## reaction Ru(Me-amd)2(CO)2* → Ru(Me-amd)(CO)2* + Me-amd* on Ru(0001) precovered with 12.6 Si per nm², 1.59 nm² cell, Me-amd: N,N'-dimethylacetamidinate
harmonic transition-state theory on optB88-vdW//rev-vdW-DF2 results
remark: the same calculation in rev-vdW-DF2 missed its lab check on clean surfaces' barriers; the layer has a lower arrangement that the search missed; the surface itself rearranges; the search may have missed a lower arrangement of the layer; the path may rise further; only an estimate, as no saddle converged; may be too fast, as any rise to the separated fragments isn't counted
log10 of the reactive sticking coefficient at 300 °C: 0.0

## zirconia [#29], polar orthorhombic structure with a > c > b, pulled along [001], all other stress components relaxed to zero
DFT (r2SCAN) results
transverse strain along [100] at 1% tensile strain: -0.2 %
transverse strain along [100] at 2.5% tensile strain: -0.4 %
transverse strain along [100] at 5% tensile strain: -0.8 %
transverse strain along [100] at 6.2% tensile strain: -0.9 %
transverse strain along [100] at 7.5% tensile strain: -0.9 %
transverse strain along [100] at 7.9% tensile strain: -1.0 %

## gas-phase dissociative electron attachment e⁻ + GeMe3(NHMe) → GeMe2(NHMe)⁻ + CH3
CCSD(T)//ωB97X-D3(BJ) results
remark: not checked against measurements
thermodynamic energy threshold E_thr at 0 K: 2.05 eV

## interstitial Co in amorphous Sc2O3, q = 0, average of the lowest-energy sites of the cells
HSE06 on r2SCAN geometries results
remark: not checked against measurements; a learned potential made the glass
insertion energy relative to an isolated Co atom: -1.25 eV

## wurtzite beryllium oxide [#186], B_Be, charge -3, atom: B with 1 O at 1.38 Å and 4 Be at 1.77 to 2.06 Å, part of the defect
PBEsol ΔSCF on r2SCAN geometries results
remark: such values missed their lab check, which had only other elements
B 1s core-level binding energy shift relative to substitutional B on the Be site in charge state +1: -7.86 eV

## a regular As-As bond with added H and F near the interface of Al2O3 on As-terminated In0.5Ga0.5As(001), 1.2 Å into the In0.5Ga0.5As from interface 1, the upper As-terminated (001) face of In0.5Ga0.5As against Al2O3
hybrid DFT (HSE06) results
remark: one site in one model; includes a wider rearrangement of the stack; not checked against measurements
Eb relative to isolated H and F atoms (positive if bound), charge state q = +1 before and after binding: 7.37 eV
Eb relative to isolated H and F atoms (positive if bound), charge state q = 0 before and after binding: 7.46 eV
binding energy (positive if bound) relative to a free H atom and a free F atom (Fermi level at the VBM of In0.5Ga0.5As): 7.46 eV
binding energy (positive if bound) relative to a free H atom and a free F atom (Fermi level at mid-gap of In0.5Ga0.5As): 7.46 eV
binding energy (positive if bound) relative to a free H atom and a free F atom (Fermi level at the CBM of In0.5Ga0.5As): 7.46 eV

## amorphous In-Zn oxide (In:Zn = 1:3), In atom (bonded to 5 O; 3.26 Å from the defect) at an O vacancy (charge +2; the missing O was bonded to 1 In and 3 Zn; nearest metals Zn at 2.1 Å, Zn at 2.1 Å, In at 2.5 Å, Zn at 2.8 Å and In at 3.3 Å)
LAK on r2SCAN geometries results
remark: such values missed their lab check, which had only other elements; a learned potential made the glass
QCC C_Q for In-115: -87 MHz

## manganese at a Σ13 (431)[-111] symmetrical tilt grain boundary in body-centered cubic molybdenum, sitting substitutionally on Mo positions, solute excess counted as 3.95 solute atoms per nm²
r2SCAN + Landauer transport results
remark: this method missed its lab check on pure metals' clean boundaries; what a magnetic solute adds depends strongly on the functional; the functionals differ on the solute's moment; may not be converged
change in specific resistance relative to the clean grain boundary: 0.096 fΩ m²
RA: 0.907 fΩ m²
mean probability of electron backscattering at the interface: 51.8 %
area-normalized Landauer conductance: 0.5705 ×10¹⁵ S/m²

## monoclinic hafnium oxide, V_O–Sr_Hf complex, O site type: 3 × Hf at mean 2.08 Å, spin polarization 0 μB at q = +2 and 1 μB at q = +1, metastable minimum used for q = +1
DFT (r2SCAN) results
remark: one charge is never the lowest (negative U); this method missed its lab check
double donor level (2+/+) above Ev: 3.05 eV
double donor level (2+/+) below Ec: 1.54 eV

## quartz-type germanium dioxide, Y_Ge–Si_Ge complex, charge 0, spin 1/2, about C1 symmetry, nucleus: Si with 4 O at 1.58 to 1.64 Å, part of the defect, 3.66 Å from the atom with the most spin
r2SCAN on HSE06 geometries results
remark: a lower, rearranged state exists
net spin within the atom's Voronoi cell: 0.000 electrons

## shorted PbTiO3 FeCAP (P4mm phase, (001) orientation) with RuO2-terminated SrRuO3(001) on both sides, 17 cation planes thick, PbO-terminated, cubic perovskite SrRuO3 electrodes strained to the film, abrupt single-domain model, with Ca replacing all outermost cations at the top interface, P pointing toward the top interface
PBEsol with a finer k-mesh on r2SCAN+rVV10 geometries results
remark: the same calculation in HSE06 missed its lab check; sensitive to spin; a band edge is near the Fermi level in r2SCAN+rVV10, so carriers may spill into the film
Schottky barrier for electrons ΦBn (P away from the contact): 0.98 eV
Φn (P pointing toward the interface): -0.11 eV
p-type SBH (polarization away from the interface): 0.64 eV
Φp (P pointing toward the interface): 1.73 eV

## an N vacancy near the interface of pseudomorphic Al0.25Ga0.75N on GaN(0001), 0.9 Å into the GaN from interface 2, the N face, (000-1), of GaN against Al0.25Ga0.75N, total charge +1, reaction: the N vacancy + H2 → 2 H on its cations
DFT (r2SCAN) results
remark: one path at one site in one model; the H2 is bound to the site; only H's modes are counted; not checked against measurements
zero-point energy correction to the forward activation energy, with hydrogen: -0.120 eV
zero-point energy correction to the forward activation energy, with deuterium: -0.085 eV
zero-point energy correction to the reverse barrier for hydrogen: -0.053 eV
ΔE_ZPE,rev (D): -0.038 eV
ΔZPE of reaction for H: -0.067 eV
ZPE(final state) − ZPE(initial state), D isotope: -0.047 eV